Simulation summary

GGA-PBE gives In2CO (space group P4/mmm) (ε_biax = -2% in the (001) plane) an average electron speed at the Fermi level of 8.371 10⁵ m/s, an energy difference ΔE with respect to the unstrained lattice of 8.606 meV/atom and an avg. in-plane stress (+ = tension) of -5.114 GPa.